First-principles data

compound  space group  method  volume [Å³/atom]
AgCuAl$_{2}$  I-4m2  r2SCAN  14.8